Q: What does r2SCAN give for orthorhombic Y3RhPt2GaSn2 (Amm2)?
A: The calculated band gap including spin-orbit coupling is 0.00 eV.

Q: What does HSE06 give for AuSnSe (Pnma)?
A: The calculated band gap including spin-orbit coupling is 0.00 eV.

Task: estimate the r2SCAN result for orthorhombic CaLaNi2Pt6B2 (Cmmm).
Answer: calculated band gap including spin-orbit coupling 0.00 eV

Q: What does r2SCAN give for orthorhombic LaPdAu2 (Cmcm)?
A: The calculated band gap including spin-orbit coupling is 0.00 eV.

Task: estimate the HSE06 result for rhombohedral Ta2CSb2 (R-3m).
Answer: calculated band gap including spin-orbit coupling 0.00 eV

Q: What does r2SCAN give for orthorhombic Sr2Rh4Sb3 (Cmce)?
A: The calculated band gap including spin-orbit coupling is 0.00 eV.

Q: What does r2SCAN give for orthorhombic Ca5IrAu2 (Pbam)?
A: The calculated band gap including spin-orbit coupling is 0.00 eV.

Q: What does r2SCAN give for Sc7Rh2Bi2 (Imm2)?
A: The calculated band gap including spin-orbit coupling is 0.00 eV.

Q: What does r2SCAN give for RhPtZn4Si2 (P-6m2)?
A: The calculated band gap including spin-orbit coupling is 0.00 eV.

Q: What does HSE06 give for tetragonal Mg2Sb (P4/nmm)?
A: The calculated band gap including spin-orbit coupling is 0.00 eV.

Task: estimate the HSE06 result for BiIn3Te2 (I4/mmm).
Answer: calculated band gap including spin-orbit coupling 0.00 eV

Q: What does HSE06 give for Sc4GeTe2Se (P2/m)?
A: The calculated band gap including spin-orbit coupling is 0.00 eV.

Q: What does r2SCAN give for tetragonal Ta4NbRu5 (P4/mmm)?
A: The calculated band gap including spin-orbit coupling is 0.00 eV.

Task: estimate the r2SCAN result for AgHf4S8 (F-43m).
Answer: calculated band gap including spin-orbit coupling 0.00 eV

Q: What does HSE06 give for HfNTe (Pmmn)?
A: The calculated band gap including spin-orbit coupling is 0.00 eV.

Task: estimate the r2SCAN result for orthorhombic Y2PtAg (Amm2).
Answer: calculated band gap including spin-orbit coupling 0.00 eV

Q: What does r2SCAN give for orthorhombic RhPd6Pt5 (Immm)?
A: The calculated band gap including spin-orbit coupling is 0.00 eV.

Q: What does r2SCAN give for tetragonal ZrNi15Sn4 (P4/mmm)?
A: The calculated band gap including spin-orbit coupling is 0.00 eV.

Q: What does r2SCAN give for tetragonal PtIn4 (P4/mmm)?
A: The calculated band gap including spin-orbit coupling is 0.00 eV.

Task: estimate the r2SCAN result for monoclinic Au5Sb (C2/m).
Answer: calculated band gap including spin-orbit coupling 0.00 eV

Q: What does r2SCAN give for cubic Ta3Ni2Si (Fd-3m)?
A: The calculated band gap including spin-orbit coupling is 0.00 eV.

Q: What does r2SCAN give for monoclinic Ca2Ir2ZnAl3 (Cm)?
A: The calculated band gap including spin-orbit coupling is 0.00 eV.

Task: estimate the r2SCAN result for tetragonal Ca5Pd4Pt (P4/mmm).
Answer: calculated band gap including spin-orbit coupling 0.00 eV

Task: estimate the r2SCAN result for hexagonal Sc2HfZn6 (P6/mmm).
Answer: calculated band gap including spin-orbit coupling 0.00 eV

Q: What does HSE06 give for AgBiVO5 (C2/c)?
A: The calculated band gap including spin-orbit coupling is 0.00 eV.

Q: What does r2SCAN give for orthorhombic CaNiPu2N4 (Cmcm)?
A: The calculated band gap including spin-orbit coupling is 0.00 eV.

Q: What does r2SCAN give for orthorhombic HfTi3Ru4 (Pmmm)?
A: The calculated band gap including spin-orbit coupling is 0.00 eV.

Q: What does HSE06 give for chalcopyrite TlCuS2?
A: The calculated band gap including spin-orbit coupling is 0.00 eV.

Q: What does r2SCAN+rVV10 give for HfNbTe4 (P-3m1)?
A: The calculated band gap including spin-orbit coupling is 0.00 eV.

Task: estimate the r2SCAN result for cubic TaFeNiAl (F-43m).
Answer: calculated band gap including spin-orbit coupling 0.00 eV

Task: estimate the r2SCAN result for cubic YbAg2Sn (Fm-3m).
Answer: calculated band gap including spin-orbit coupling 0.00 eV

Task: estimate the r2SCAN result for rhombohedral Mg2Pd4AuTe (R-3m).
Answer: calculated band gap including spin-orbit coupling 0.00 eV